DFT results

Calculations on tetragonal CaRuRhP₂ [P4/nmm, #129] with PBE yield a ΔH_f of -0.94 eV atom⁻¹.

With r2SCAN, we obtain for rhombohedral NaThS₂ [R3̄m, #166] a ΔH_f of -1.87 eV atom⁻¹.